V2Ga3Si (Fdd2) | r²SCAN (remark: doubtful: the reference from which the result counts may be unsound) | E$_{mix}$ (ref. VGa$_{2}$ and VSi$_{2}$, both Fddd) -10.41 meV/atom